Computed values

r²SCAN run on BaZrN2, (100) film, about 10 Å thick, with Pb for the outermost Ba finished: EA = 2.46 eV
r²SCAN run on Al2 Ni6 Y3 [Im-3m], lanthanum-on-yttrium substitution (La_Y), 1/12 substitution finished: ΔE_sub = 0.68 eV
optB88-vdW run on Au1 Bi6 Pt1 [C2/m], neutral platinum vacancy (V_Pt), 32-atom supercell, referenced to the pure elements (remark: doubtful: it includes the strain energy of another functional's geometry) finished: formation enthalpy = 0.43 eV
vdW-DF-cx run on Ir3 Ru2 Zn1 [P4/mmm] finished: near-Fermi-level density of states (DOS, window half-width ≈ 0.2 eV) = 0.729 states/eV per atom